Computed values

Within r2SCAN, BeB2 (P63mc) is found to have a magnetic moment per atom of 0.0 μ_B/atom.
Within optB86b-vdW, RuONCl3 (Cmcm) is found to have a magnetic moment per atom of 0.0 μ_B/atom.
Na3Ag2AuS3 (Fddd) was studied in r2SCANh, where its magnetic moment per atom equals 0.0 μ_B/atom.
hexagonal Ti$_2$CsSbO$_6$ (P6$_3$, #173) was studied in r2SCAN, where its magnetic moment per atom equals 0.0 μ_B/atom.
Li2In3Ge3 (R-3m) was studied in r2SCAN, where its magnetic moment per atom equals 0.0 μ_B/atom.
tetragonal Cu$_2$Li$_4$O (P4/nmm, #129) was studied in r2SCAN, where its magnetic moment per atom equals 0.0 μ_B/atom.
Be2Al (P63/mmc) was studied in r2SCAN, where its magnetic moment per atom equals 0.0 μ_B/atom.
Within optB86b-vdW, InSb2Se (C2/m) is found to have a magnetic moment per atom of 0.0 μ_B/atom.
Within r2SCAN, rhombohedral ScSiSe$_3$ (R$\bar{3}$, #148) is found to have a magnetic moment per atom of 0.0 μ_B/atom.
Within r2SCAN, trigonal YTb$_2$N (P$\bar{3}$m1, #164) (remark: 4f moments left out) is found to have a magnetic moment per atom of 0.0 μ_B/atom.
monoclinic barium bromate (Ba(BrO$_3$)$_2$) (C2/c, #15) was studied in r2SCAN, where its magnetic moment per atom equals 0.0 μ_B/atom.
monoclinic ZrBe$_2$Sr$_4$Si$_3$O$_{14}$ (Cm, #8) was studied in r2SCAN, where its magnetic moment per atom equals 0.0 μ_B/atom.
Within r2SCAN, cubic Hf$_3$GeO$_8$ (P$\bar{4}$3m, #215) is found to have a magnetic moment per atom of 0.0 μ_B/atom.
Within r2SCAN+U, rhombohedral MnCdO$_2$ (R$\bar{3}$m, #166) is found to have a magnetic moment per atom of 0.0 μ_B/atom.
cubic GaCu$_3$ (Pm$\bar{3}$m, #221) was studied in r2SCAN, where its magnetic moment per atom equals 0.0 μ_B/atom.
orthorhombic AlCu$_2$Ni$_2$Ca (Cmmm, #65) was studied in r2SCAN, where its magnetic moment per atom equals 0.0 μ_B/atom.